First-principles data

Co7Al9 [Pm-3m], neutral Al-on-Co antisite (site 2 of 3), 32-atom cell
functional: optB86b-vdW
D(E) averaged from about 0.4 eV below to about 0.4 eV above E_F: 0.507 states/eV per atom
spin polarization near the Fermi level: 6.51 %
total magnetic moment per cell: 3.099 μ_B
largest local magnetic moment (spin contribution): 0.391 μ_B

rhombohedral Cd4RbAs3 [R-3m], P_As center (8-fold site), sublattice concentration 1/12
functional: DFT (r2SCAN)
D(E) averaged from about 0.4 eV below to about 0.4 eV above E_F: 0.047 states/eV per atom

rhombohedral NiRu [R-3m]
functional: DFT-PBEsol
D(E) averaged from about 0.2 eV below to about 0.2 eV above E_F: 1.431 states/eV per atom
Fermi-surface average of v_F: 3.463 10⁵ m/s

ZrTa2C3 [P-3m1], (10-10) surface, 8.4 Å film
functional: DFT-PBE
average nearest-neighbor distance: 2.094 Å
distance between the top and bottom atomic planes of the slab: 7.091 Å
separation of the closest pair of atoms: 1.993 Å

trigonal InSc2N3 [P-3m1], neutral V_N center (site 2 of 4), 36-atom cell, chemical potentials of the pure elements
functional: DFT-PBE
formation energy: 1.2 eV

monoclinic PdPtSe2S2(010) surface [P2_1/c], 5.6-Å-thick slab
functional: DFT (r2SCAN)
conduction band minimum below the vacuum level: 4.9 eV

monoclinic B4P3N [Cm]
functional: GFN1-xTB (tight binding)
B_0: 187 GPa

Ga2Al3P3As2 [R3m], (11-20) surface, 7.9 Å film
functional: PET-MAD-S 1.6 (machine-learned potential)
surface energy σ: 0.9 J/m2